BaTeF₆ [Fm-3m, cubic] by SevenNet-0 (machine-learned potential) -> bulk modulus 41 GPa
rubidium barium phosphide RbBaP [F-43m, cubic] by DFT (PBEsol) -> bulk modulus 25 GPa
In2PbF4 [I4/mmm] by rVV10 -> bulk modulus 29 GPa
ordered Sr₀.₅Ca₀.₅Sb₂ [P-1, triclinic] by r2SCAN meta-GGA -> bulk modulus 35 GPa